Computed values

With DFT-PBEsol, we obtain for the band of the symmetric W-C stretch of C bonded to O and W (one mode per cell) at the reacting site before the step W(CO)5* → W(CO)4* + CO* (earlier: W(CO)6 dissociates at its bond to CO) on adsorbate-free Ru(0001) (lateral cell size 1.0 nm²) (remark: such values missed their lab check in r2SCAN+rVV10) a harmonic wavenumber of 445 cm-1.
Calculations on a near-interface Ge dangling-bond defect backed by one Ge and two Si at SiO2 on relaxed Si0.75Ge0.25(001) (1.4 Å into the Si0.75Ge0.25 from interface 1, total charge 0, reaction: Ge• + HF → Ge-F + H) with RPBE + transition-state theory with a kT/h prefactor (remark: one path at one site in one model; the released atom ends up bonded, not free; not checked against measurements) yield a log10 of the zero-point-corrected forward rate per second (at 125 °C) of -2.5, a log10 of the zero-point-corrected forward rate per second (at 400 °C) of 4.0, a log10 of the zero-point-corrected reverse rate per second (at 125 °C) of 3.8 and a log10 of the zero-point-corrected reverse rate per second (at 400 °C) of 7.7.
With G0W0@ωB97X-D3(BJ)//ωB97X-D3(BJ), we obtain for gaseous ZnH(hmds) (name: (bis(trimethylsilyl)amido)hydridozinc) (remark: not checked against measurements) a binding energy of occupied level 8 (counted from the highest, with levels of like energy grouped) of 13.5 eV, a binding energy of occupied level 9 (counted from the highest, with levels of like energy grouped) of 13.9 eV, a binding energy of occupied level 10 (counted from the highest, with levels of like energy grouped) of 14.1 eV, a binding energy of occupied level 11 (counted from the highest, with levels of like energy grouped) of 14.3 eV, a binding energy of occupied level 12 (counted from the highest, with levels of like energy grouped) of 14.5 eV and a binding energy of occupied level 13 (counted from the highest, with levels of like energy grouped) of 14.6 eV.
Calculations on an O atom (neighbours Ga at 1.88 Å (which has 4 O), Zn at 1.94 Å (4 O), In at 2.33 Å (5 O); 1.53 Å from the defect) at an O vacancy (charge +2; the missing O was bonded to 2 In, 1 Ga and 1 Zn; nearest metals Ga at 1.7 Å, Zn at 2.1 Å, In at 2.4 Å, In at 2.5 Å and In at 3.5 Å) in amorphous mixed oxide of indium, gallium and zinc in the atomic proportions 2:3:1 (1 eV broadening, energies calibrated against the measured ZnO peak) with r²SCAN with half a core hole (remark: not checked against measurements; a learned potential made the glass; includes a lasting rearrangement of the glass) yield a peak cross-section of the O K-edge absorption (1st of 3 peaks) of 1.25 Mb, a peak cross-section of the O K-edge absorption (2nd of 3 peaks) of 1.16 Mb and a peak cross-section of the O K-edge absorption (3rd of 3 peaks) of 0.49 Mb.
Calculations on H at an interstitial site in amorphous Sn-Zn oxide (Sn:Zn = 1:1 at. ratio) (EF = E_CBM, μ = ½E(H2)) with DFT (r2SCAN) (remark: a learned potential made the glass; not checked against measurements) yield a standard deviation over samples of the formation energy at the most stable site (charge +1) of 0.09 eV and a standard deviation over samples of the formation energy at the most stable site (charge -1, counting only the hydride at -1) of 0.15 eV.
Calculations on Mn_B in zinc-blende boron nitride (charge +1, spin 1/2, about D2d symmetry, nucleus: B with 4 N at 1.56 Å, 5.12 Å from the atom with the most spin, mean of 4 alike) with DD-PBE0 on HSE06 geometries yield an isotropic ¹¹B hyperfine coupling a of 0.44 MHz, an axial ¹¹B hyperfine coupling b (A∥ = a + 2b) of 0.17 MHz, a quadrupole coupling eQVzz/h of ¹¹B of -0.09 MHz and a net spin on the atom (in its Voronoi cell) of 0.000 electrons.
Calculations on the aqueous cleavage of the In-N bond of In(NH2)2(NH3)-NHIn(NH2)2(NH3) (a cluster model of InN) by HF with H3O⁺ (3 further explicit waters, etchant at 1 mol/L, its parts already together, an alternative to the lowest path found, direct path with no adduct) with r²SCAN-D4/SMD//B3LYP-D4 (remark: this method missed its lab check; the metal has fewer neighbors than in many solids, so may react far more easily than its film; the metal may hold too few waters; ωB97M-V's barriers on metals are below measured ones; forms with a further bridge, which can be much lower, were left out) yield a Gibbs energy barrier at 25 °C (largest rise from the reactants or any minimum reached first) of 88.9 kJ/mol.
With r²SCAN molecular dynamics, we obtain for the recoil ejection of SiBr from the surface of dimerized Si(100) (2×1) carrying 5.1 Br atoms/nm² on former H sites of an adlayer of one H per dimer atom (one run with SiBr recoiling as a unit at an initial 17.54 eV along the outward normal, bound to the surface by 3 Si–Si bonds, its Si starting 2.08 Å below the uppermost atom, 1.18 nm² supercell at 0 K) a greatest force pulling the SiBr back of 4.72 eV/Å, a rise of the SiBr at the greatest force of 1.20 Å, an angle of its flight from the normal (as the SiBr comes clear) of 5 degrees, a kinetic energy of its lateral motion (as the SiBr comes clear) of 0.05 eV, a kinetic energy of its rotation and vibration (as the SiBr comes clear) of 0.13 eV and a kinetic energy of the slab (as the SiBr comes clear) of 0.53 eV.
Calculations on the reaction Zr(NMe2)3* + F* + Ga(NMe2)3(g) → Zr(NMe2)4* + GaF(NMe2)2(g) at the added Zr atom (originally bonded to 6 F) on β-ZrF4(100) with one extra ZrF4 unit (lateral cell area of 1.54 nm²) with HSE06-D3(BJ)//r²SCAN+rVV10 (remark: not checked against measurements; a state may be metastable) yield a reaction energy of the ligand's uptake of 0.95 eV.
Calculations on the reaction P-O + H2S → P-SH + H-O of one molecule with one P-O bond in borophosphosilicate glass (BPSG) with 3 B and 2 P atoms per 14 Si atoms (Si28B6P4O75 cell) (at the transition state for a representative 1.59 Å P–O bond, attacked P coordinated by 4 O, leaving O by 1 P and 1 Si at 129° to the bond) with r²SCAN+rVV10 (remark: the glass is a bond-switching model; other bonds change too; the highest of 2 saddles; a higher saddle may lie on the way) yield an imaginary wavenumber with the rest of the glass held still of 90 cm-1, a distance from the attacked P to the leaving O of 2.26 Å, a distance from the attacked P to the molecule's S of 2.04 Å, a distance from the molecule's S to the transferred H of 3.73 Å and a distance from the leaving O to the transferred H of 1.60 Å.
With harmonic transition-state theory on optB88-vdW//rev-vdW-DF2, we obtain for the reaction Pt(CH2)(CH3)(cod)* → Pt(CH3)(cod)* + CH2* on Pt(111) (cod: 1,5-cyclooctadiene) (remark: the same calculation in rev-vdW-DF2 missed its lab check on barriers; an adsorbate's ring lies on the surface, and has nearly left its metal) a log10 of the forward rate constant in s⁻¹ (200 °C) of 9.5, a log10 of the forward rate constant in s⁻¹ (300 °C) of 10.2 and a log10 of the forward rate constant in s⁻¹ (400 °C) of 10.7.
Calculations on an O atom (bonded to 2 In, 1 Ga and 1 Zn; 2.78 Å from the defect) at an O vacancy holding two H (charge +2; as one H on metal and a hydroxyl; the missing O was bonded to 2 In and 2 Zn; nearest metals In at 2.1 Å, In at 2.2 Å, Zn at 2.6 Å, Zn at 3.1 Å and Zn at 3.2 Å) in amorphous mixed oxide of indium, gallium and zinc in the atomic proportions 2:1:3 with DFT (r2SCAN) (remark: not checked against measurements; a learned potential made the glass; without the cell's charged background, about 0.2 eV higher per unit of positive charge; with the core hole its sign may differ) yield an initial-state O 1s binding-energy shift (relative to its element's mean in the defect-free film) of 0.32 eV and an initial-state O 1s binding-energy shift (relative to the same atom without the defect) of 0.24 eV.